Calculated properties

MnRhZrO5 [P21/c] | r2SCAN+U | volume 10.9 Å³ per atom
Y$_2$Pt$_2$Te$_5$ [R-3] | r2SCAN+rVV10 | volume 30.4 Å³ per atom
Sb$_2$TeS$_2$ [R3m] | DFT-HSE06 | computed band gap 1.05 eV
HgGeSb$_2$ [I-42d] | DFT-r2SCAN | shear modulus 23 GPa | Young's modulus 60 GPa
BiTi$_2$O$_6$ [P-1] | r2SCAN+rVV10 | net magnetic moment 0.00 μB per atom
FeAlSb [I4/mmm] | r2SCAN+rVV10 | formation energy 0.05 eV per atom
BiCoMn$_2$O$_6$ [Pbcm] | r2SCAN+U+rVV10 | formation energy -1.64 eV per atom
CuSe [P-3m1] | r2SCAN+rVV10 | formation energy -0.12 eV per atom [experimental value: CuSe (hexagonal, P63/mmc): formation enthalpy = -40 kJ/mol]